Computed values

electron-impact dissociative attachment of SnH(NH2)3 gas forming Sn(NH2)3 and H⁻ by CCSD(T)//ωB97X-D3(BJ) (remark: not checked against measurements) → thermodynamic threshold (T = 0 K) 2.31 eV
the gas-phase dissociative electron attachment e⁻ + MoO2(acac) → MoO(acac) + O⁻, acac: acetylacetonato by B2GP-PLYP-D3(BJ)//ωB97X-D3(BJ) (remark: not checked against measurements; a ground state's spin is unsure) → thermodynamic threshold (T = 0 K) 5.31 eV
the gas-phase ion-pair formation e⁻ + Si(OH)2 → Si(OH)⁺ + OH⁻ + e⁻ by ωB97M-V//ωB97X-D3(BJ) (remark: not checked against measurements) → thermodynamic threshold (T = 0 K) 10.14 eV
gas-phase dissociative ionization e⁻ + AlMe(NHtBu) → AlMe + NHtBu⁺ (rearranged) + 2 e⁻ by ωB97M-V//ωB97X-D3(BJ) (remark: not checked against measurements) → thermodynamic threshold (T = 0 K) 7.46 eV
electron-impact dissociative attachment of Ni(O)H gas forming NiH and O⁻ by CCSD(T)//ωB97X-D3(BJ) (remark: not checked against measurements; a ground state's spin is unsure) → thermodynamic threshold (T = 0 K) 1.60 eV
dissociative electron ionisation of isolated Au(NH3) (products: Au, NH3⁺, 2 e⁻) by CCSD(T)//ωB97X-D3(BJ) (remark: not checked against measurements) → thermodynamic threshold (T = 0 K) 10.66 eV
gas-phase ion-pair formation e⁻ + AuMe → Au⁻ + CH3⁺ + e⁻ by r²SCAN-D4//ωB97X-D3(BJ) (remark: not checked against measurements) → thermodynamic threshold (T = 0 K) 10.59 eV
reaction TaCl(NH2)(g) + e⁻ → Ta(NH2)⁺(g) + Cl(g) + 2e⁻ by B2GP-PLYP-D3(BJ)//ωB97X-D3(BJ) (remark: not checked against measurements; a ground state's spin is unsure) → thermodynamic threshold (T = 0 K) 11.91 eV
electron-impact dissociative attachment of ZrH2F gas forming ZrHF and H⁻ by B2GP-PLYP-D3(BJ)//ωB97X-D3(BJ) (remark: not checked against measurements) → thermodynamic threshold (T = 0 K) 2.61 eV
gas-phase ion-pair formation e⁻ + AlMe(iPr) → AlMe⁺ + iPr⁻ + e⁻ by ωB97M-V//ωB97X-D3(BJ) (remark: not checked against measurements) → thermodynamic threshold (T = 0 K) 9.32 eV
gas-phase dissociative ionization e⁻ + In(NMe2)3 → In(NMe2)2⁺ + NMe2 + 2 e⁻ by B2GP-PLYP-D3(BJ)//ωB97X-D3(BJ) (remark: not checked against measurements; a ground state's spin is unsure) → thermodynamic threshold (T = 0 K) 8.67 eV
gas-phase ion-pair formation e⁻ + Ta(OMe)2 → Ta(OMe)⁺ + OCH3⁻ + e⁻ by B2GP-PLYP-D3(BJ)//ωB97X-D3(BJ) (remark: not checked against measurements; a ground state's spin is unsure) → thermodynamic threshold (T = 0 K) 10.61 eV